DFT results

compound  symmetry  system  functional  density of states within about 0.4 eV of the Fermi energy [states/eV per atom]
intermetallic W<sub>2</sub>IrPt  Pmm2, #25  1 + 1 superlattice  DFT (PBEsol)  0.527